{"compound": "the reaction MoF5* + SiI3* → MoF4* + SiFI3* on Si-terminated hexagonal MoSi2(10-11)", "method": "rev-vdW-DF2", "remark": "this method puts whole depositions too far uphill; the surface itself rearranges; an adsorbate has partly split", "reaction energy with each species adsorbed separately [eV]": 0.39}
{"compound": "Si-O bond of Si(OH)3-OB(OH)2 (model cluster of borosilicate glass) cleaved in water by HF with added HCl", "system": "3 additional explicit water molecules, 1 M preassociated etchant, associative pathway", "method": "LC-ωPBE-D3(BJ)/SMD//B3LYP-D4", "remark": "this method missed its lab check", "reactant-complex free energy at 25 °C, referenced to the free reactants [kJ/mol]": 20.8, "ΔG‡(TS1) vs. separated reactants (Si–F formation + H transfer, 25 °C) [kJ/mol]": 56.9, "relative Gibbs energy of intermediate 1 (adduct, 25 °C, separated reactants = 0) [kJ/mol]": 29.4, "ΔG of TS2 vs. separated reactants (H transfer, 25 °C) [kJ/mol]": 36.1, "ΔG(IM2) relative to isolated reactants (adduct, T = 25 °C) [kJ/mol]": 29.7, "relative Gibbs energy of TS3 (Si-O scission, 25 °C, separated reactants = 0) [kJ/mol]": 33.2}
{"compound": "cyclo[C(CHCH3)CHCHCHCH]* + * → cyclo[C(CCH3)CHCHCHCH]* + H* on CoSi2(110) (Co/Si-terminated)", "method": "rev-vdW-DF2", "remark": "not checked against measurements; the surface itself rearranges", "reaction energy with each species adsorbed separately [eV]": 0.05}
{"compound": "TaN", "space_group": "P-62m, No. 189", "system": "vacancy-mediated migration of Ir, on the Ta sublattice, in a pair with one Ta vacancy", "method": "RPBE on r²SCAN geometries", "remark": "not checked against measurements; may not be converged with the cell's size", "solute–vacancy binding enthalpy at 0 K (positive when the pair is bound) [eV]": 0.07}
{"compound": "Pt(111)/w-Al0.67Sc0.33N(0001)/Pt(111) capacitor in short circuit", "system": "8 cation planes thick, ordered alloy with zigzag chains of the rarer cation, fcc Pt strained to fit the film, abrupt single-domain model, with 1 N removed and 1 O added for each outermost cation at its top interface, polarized toward the top interface", "method": "HSE06 band edges on the r²SCAN+rVV10 line-up", "remark": "this method missed its lab check; a band edge is near the Fermi level in r2SCAN+rVV10, so carriers may spill into the film", "n-type SBH (polarization away from the interface) [eV]": 1.91, "n-type Schottky barrier with polarisation pointing towards the interface [eV]": 0.22, "hole Schottky barrier height with polarization pointing away from the interface [eV]": 1.84, "hole injection barrier at the electrode to which the polarization points [eV]": 3.52}
{"compound": "the gas-phase dissociative ionization e⁻ + YCp2H → YCpH + Cp⁺ + 2 e⁻", "method": "B2GP-PLYP-D3(BJ)//ωB97X-D3(BJ)", "remark": "not checked against measurements", "thermochemical onset at 0 K [eV]": 12.96}
{"compound": "amorphous SiO2 with a surface OH density of 4.1 nm⁻²", "system": "reaction O-SiMe2Cl* + H2O → O-SiMe2(OH)* + HCl (co-reactant's ligand exchange; following O-H* + SiMe2Cl2 → O-SiMe2Cl* + HCl; the grafted Si is bonded to one O of the surface), computational cell spanning 1.45 nm^2", "method": "HSE06-D3(BJ)//r²SCAN+rVV10 with a CCSD(T) cluster correction", "remark": "not checked against measurements; one patch of a glass that a learned potential made", "E_ads before reaction (negative = bound) [eV]": -0.46, "final-state energy with the by-product desorbed, referenced to the isolated reactants [eV]": -0.13, "relative energy of the adsorbed product state before desorption (separated reactants = 0) [eV]": -0.42, "gaseous product desorption energy [eV]": 0.29}
{"compound": "(010)-oriented NiSi (Pnma axes, b shortest) with 3.5 nitrogen atoms per square nanometer adsorbed on its previously bare surface", "system": "reaction N(g) → N(surface), in-plane supercell area: 1.13 nm2", "method": "RPBE//r²SCAN+rVV10", "remark": "not checked against measurements; a rebuilt layer, which a real surface needn't reach; the starting surface has a lower form", "mean differential reaction energy over the range from zero to this coverage [eV]": -5.51}
{"compound": "HfSiO4", "space_group": "I41/amd", "system": "Cu on Hf's site, net spin 1 μB at charge -2 and 0 μB at charge -3", "method": "r²SCAN", "remark": "such values missed their lab check", "0 K emission peak width (FWHM) for capture of a CBM electron by the -2 charge state [eV]": 0.51, "emission FWHM at 0 K for hole capture in charge state -3 [eV]": 0.52}
{"compound": "the reaction Ir(cod)(Cp)* → Ir(cyclo[CCHCHCHCH])(cod)* + H* on Ir(111) precovered with 1.2 (Cp) per nm²", "system": "1.61 nm² cell, cod: 1,5-cyclooctadiene", "method": "optB88-vdW//rev-vdW-DF2", "remark": "the same calculation in rev-vdW-DF2 missed its lab check on clean surfaces' barriers; it binds differently on the clean surface", "change in apparent activation energy relative to the clean surface, both measured from the gas phase [eV]": 0.37}
{"compound": "monoclinic ZrO2", "space_group": "P21/c", "system": "Cl on O's site next to interstitial O, charge -2, spin 1/2, on the O site with 3 Zr at a mean 2.09 Å, about C1 symmetry, nucleus: Zr with 7 O at 2.06 to 2.28 Å, 3.15 Å from the atom with the most spin", "method": "HSE06", "remark": "not checked against measurements", "quadrupole interaction constant eQV_zz/h for zirconium-91 [MHz]": -11.4, "EFG asymmetry (Vxx − Vyy)/Vzz": 0.50}
{"compound": "bare Mo(110)", "system": "band of the antisymmetric C-H stretch of CH3 bonded to three Mo (one mode per cell) at the reacting site after the step AlMe2(OiPr) → AlMe(OiPr)* + Me*, 1.1 nm² cell", "method": "GGA-PBEsol", "remark": "not checked against measurements; the product may have lower forms", "infrared intensity per cell for polarization perpendicular to the surface [km/mol]": 0.0}